compound & case & functional & minimum bond length from adsorbed-species iodine to surface rhodium [Å] \\
\hline
atomic iodine adsorbed on rhodium (111) with chlorine preadsorbed at 6.0 atoms/nm² & 1.01 nm² of surface per periodic cell & rev-vdW-DF2 & 2.67 \\